First-principles data

| crystal | symmetry | functional | net moment [μB/atom] | measured |
|---|---|---|---|---|
| Ni7Cu3 | C2/m | r2SCAN meta-GGA | 0.40 | Cu0.3Ni0.7 (alloy): saturation moment per atom = 0.17 μB (150 K, 23.4 nm thick film, at 4.5 kOe, polarized neutron reflectometry) |